Q: What does r²SCAN give for a phosphorus atom occupying a germanium lattice site (PGe) (site 2 of 9) in monoclinic Ge9Si5 (Cm, No. 8) (1 in every 27 substituted)?
A: The substitutional energy is 0.69 eV.